Computed values

At the r2SCAN level, the (010) facet of monoclinic wolframite-type CuWO4 (P2/c) (16.6 Å thin film) (remark: not the ground state) shows a valence band maximum below the vacuum level of 7.67 eV.

According to r2SCAN, a Se_S center in a sheet of YSI (1/12 substitution) has a valence band maximum below the vacuum level of 6.92 eV.

According to LDA, the (100) facet of orthorhombic Sr2MgBi2 (Cmc2_1) (9.7 Å thin film) has a valence band maximum below the vacuum level of 3.93 eV.

According to HSE06, the (11-20) facet of rhombohedral ordered Cd0.75Zn0.25S (R3m) (6.0 Å thin film) has a valence band maximum below the vacuum level of 6.51 eV.